Formula & Symmetry & Functional & Electronic DOS in a window of about ±0.2 eV centered on the Fermi energy [states/eV per atom] & Spin polarisation of the electronic states near the Fermi level [%] & Largest atomic spin magnetic moment [μB] \\
\hline
Ni$_{5}$Pt & Pmmm & SCAN & 1.171 & -71.19 & 0.865 \\